First-principles data

Zn2SnSiAs4 in I-4 was studied in DFT (r2SCAN), where its κL along the highest-κ direction at 300 K (r2SCAN, BTE) equals 15.11 W/(m K).

Al6Ge5 in R-3c was studied in DFT (r2SCAN), where its κL along the highest-κ direction at 300 K (r2SCAN, BTE) equals 7.02 W/(m K).

chalcopyrite cadmium silicon arsenide in I-42d was studied in r2SCAN+rVV10, where its κL along the highest-κ direction at 300 K (r2SCAN, BTE) equals 7.74 W/(m K).

magnesium orthogermanate (Mg2GeO4) in Imma was studied in DFT (r2SCAN), where its κL along the highest-κ direction at 300 K (r2SCAN, BTE) equals 22.98 W/(m K) and its r2SCAN gain in phonon thermal conductivity at 300 K with all elements monoisotopic equals 2.88 %.